Calculated properties

[PBEsol Born charges] hydroxylated α-cristobalite SiO2(101) (single silanols, 4.9 OH/nm²), cell's unreacted O-H bonds (6, held in place) around the step O-SiH3* + H2O → O-SiH2(OH)* + H2 (earlier: SiH3(NiPr2) binds at O-H and loses NiPr2 as HNiPr2), 1.6 nm² cell (remark: not checked against measurements; the product may have lower forms; rough, from few k-points): combined infrared band strength of their stretches following the step, for polarisation normal to the surface = 41 km/mol